Computed values

At the DFT-PBEsol level, TaMoN (P4/nmm) shows a formation energy of -0.91 eV/atom.

At the SevenNet-l3i5 (machine-learned potential) level, BaH$_2$In$_2$Sn$_2$Sr (Pc, no. 7) (2 + 2 superlattice) shows a volume of 26.8 Å³/atom.

According to DFT-PBEsol, Co$_2$CrRu (I-4m2, no. 119) has a volume of 11.1 Å³/atom.

According to DFT-PBEsol, NNbTaZr (P4mm, no. 99) (1 + 1 superlattice) has a reflectance at 589 nm of 59.05 %, a refractive index at 589 nm of 2.713, an extinction coefficient at 589 nm of 3.565, a refractive index at 193 nm of 1.609 and an extinction coefficient at 193 nm of 2.455.